{"formula": "the gas-phase reaction WCl5(PH3) → WCl5 + PH3", "xc": "PBE0-D3(BJ)", "W-P bond distance to the departing ligand in the reactant complex [Å]": 2.565, "total Wiberg-Mayer bond index to the leaving ligand": 0.51, "relaxed stretching force constant of the bond being broken [N/m]": 107, "sum of Bader atomic charges over the leaving ligand in the reactant [e]": 0.22, "ΔE_elec for dissociation into unrelaxed fragments [kJ/mol]": 139}